First-principles data

| Compound | Space group | System | Method | Remark | Result | observed |
|---|---|---|---|---|---|---|
| hydrogen | Pa-3, #205 | under 1 GPa pressure | HSE06+D3 | doubtful: the pseudopotential, basis or grid may have caused an error | mass density 0.198 g/cm3 | H2 (solid, P63/mmc) at ambient pressure: density 0.0871 g/cm³ (solid at melting point) |
| ordered Mg0.2Cd0.4Hg0.4Se | Imm2, #44 | - | r²SCAN | - | mass density 6.071 g/cm3; mean NN distance 2.638 Å; a 4.334 Å; unit-cell edge length b 4.335 Å; unit-cell edge length c 30.43 Å; ⟨d⟩ from the Se site to its 4 NNs 2.649 Å | - |
| cadmium germanium nitride | R-3m, #166 | - | r²SCAN | - | mass density 5.392 g/cm3; mean NN distance 1.869 Å; a 3.660 Å; unit-cell edge length c 16.97 Å; ⟨d⟩ from the Ge site to its 2 NNs 1.692 Å | - |
| Hf2 S2 Se1 Te3 Zr1 | Cm, #8 | - | r²SCAN+D3(BJ) | - | mass density 6.578 g/cm3; mean NN distance 2.679 Å; a 14.86 Å; unit-cell edge length b 3.807 Å; unit-cell edge length c 9.076 Å; conventional unit cell angle β 106.6 ° | - |
| mercury silver iodide HgAg2I4 | I-42m, #121 | - | HSE06 | - | mass density 5.481 g/cm3; mean NN distance 2.842 Å; a 6.600 Å; unit-cell edge length c 12.85 Å; ⟨d⟩ from the Hg site to its 4 NNs 2.834 Å | HgAg2I4 (I-4): density 6.1 g/cm³ (298 K) |
| Nb-Cu compound Nb2Cu3 | Immm, #71 | - | r²SCAN | - | mass density 8.814 g/cm3; mean NN distance 2.653 Å; a 2.701 Å; unit-cell edge length b 3.821 Å; unit-cell edge length c 13.74 Å; ⟨d⟩ from the Cu site to its 12 NNs 2.712 Å | - |
| rubidium scandium zinc bromide RbScZnBr6 | P312, #149 | - | r²SCAN | - | mass density 3.594 g/cm3; mean NN distance 2.721 Å; a 6.827 Å; unit-cell edge length c 7.730 Å; ⟨d⟩ from the Zn site to its 6 NNs 2.627 Å | - |
| Cu2AlSi2 | P-3m1 | - | r²SCAN | - | mass density 4.791 g/cm3; mean NN distance 2.395 Å; a 3.966 Å; unit-cell edge length c 5.349 Å; ⟨d⟩ from the Cu site to its 8 NNs 2.519 Å | - |
| ordered GdNiSi2.5Ge0.5 | Amm2, #38 | - | PBEsol | - | mass density 6.734 g/cm3; mean NN distance 2.408 Å; a 5.828 Å; unit-cell edge length b 5.828 Å; unit-cell edge length c 9.364 Å; ⟨d⟩ from the Ni site to its 5 NNs 2.265 Å | - |
| AlGa3P2Sb2 | Pm | - | HSE06 | - | mass density 4.605 g/cm3; mean NN distance 2.447 Å; a 6.737 Å; unit-cell edge length b 4.090 Å; unit-cell edge length c 7.089 Å; conventional unit cell angle β 90.07 ° | - |
| La-Pd-Ga-Zn compound LaPdGaZn | R3m, #160 | - | r²SCAN | - | mass density 7.451 g/cm3; mean NN distance 2.715 Å; a 4.316 Å; unit-cell edge length c 15.77 Å; ⟨d⟩ from the Zn site to its 6 NNs 2.667 Å | - |
| K3AlGa2Sb3H3 | Cm | - | r²SCAN | - | mass density 3.496 g/cm3; mean NN distance 2.173 Å; a 7.505 Å; unit-cell edge length b 13.00 Å; unit-cell edge length c 6.825 Å; conventional unit cell angle β 111.5 ° | - |
| indium aluminum nitride In5AlN6 | Pmm2, #25 | - | r²SCAN | - | mass density 6.485 g/cm3; mean NN distance 2.069 Å; a 3.446 Å; unit-cell edge length b 10.43 Å; unit-cell edge length c 4.881 Å; ⟨d⟩ from the N site to its 4 NNs 2.121 Å | - |
| titanium niobium silicide TiNb3Si8 | Cm, #8 | - | r²SCAN | - | mass density 5.153 g/cm3; mean NN distance 2.501 Å; a 7.090 Å; unit-cell edge length b 7.143 Å; unit-cell edge length c 7.237 Å; conventional unit cell angle β 104.2 ° | - |
| MgCd2ZnTe4 | Cm | - | HSE06 | - | mass density 5.139 g/cm3; mean NN distance 2.743 Å; a 16.87 Å; unit-cell edge length b 4.538 Å; unit-cell edge length c 7.874 Å; conventional unit cell angle β 117.8 ° | - |
| VO2 | P63/mmc | - | r²SCAN+D3(BJ) | - | mass density 4.470 g/cm3; mean NN distance 1.932 Å; a 2.719 Å; unit-cell edge length c 9.626 Å; ⟨d⟩ from the O site to its 3 NNs 1.932 Å | VO2 (P21/c): density 4.65 g/cm³ (specific gravity) |